Simulation summary

When AgTi2(PO4)3 [R-3c, no. 167] is calculated with HSE, the formation energy from the elements is -2.51 eV per atom.